DFT results

Calculations on SiH3* on Si-precovered Ru(10-15), 5.9 Si nm⁻² (1.35 nm² cell) with optB88-vdW//rev-vdW-DF2 (remark: the same calculation in rev-vdW-DF2 missed its lab check on clean surfaces; an adsorbed state may be short-lived) yield a change in adsorption energy from the clean surface (positive if weaker) of 0.08 eV.